Calculated properties

Task: estimate the r2SCAN result for zircon ErVO4.
Answer: energy of formation -3.32 eV/atom

Task: estimate the HSEsol result for Ba1 I4 Zn1 (space group #88).
Answer: calculated band gap 3.46 eV

Task: estimate the r2SCAN+rVV10 result for Ag1 Lu1 S2 (space group #166).
Answer: net moment 0.00 μB/atom

Task: estimate the r2SCAN+U result for F4 Li1 Mo1 (space group #20).
Answer: largest atomic moment 1.71 μB, magnetisation 0.00 T and lead of parallel spins over the best other order -12.7 meV per magnetic atom